Computed values

* Ti<sub>3</sub>MoNi<sub>2</sub> intermetallic (P4/mmm): EAM (force field) (remark: doubtful: it relaxed to a cell whose proportions differ from the given one's by over 8%) maximum zone-centre phonon frequency ω<sub>max</sub> of the modelled cell 291.5 cm^-1
* hexagonal ZnTe (P6<sub>3</sub>mc): r2SCAN meta-GGA maximum zone-centre phonon frequency ω<sub>max</sub> of the modelled cell 181.4 cm^-1
* Br₂Cs₄FH (P2/m, monoclinic): r2SCAN meta-GGA maximum zone-centre phonon frequency ω<sub>max</sub> of the modelled cell 538.1 cm^-1
* Rb<sub>2</sub>MgI<sub>3</sub>Cl (Immm): r2SCAN+D3(BJ)-ATM maximum zone-centre phonon frequency ω<sub>max</sub> of the modelled cell 271.4 cm^-1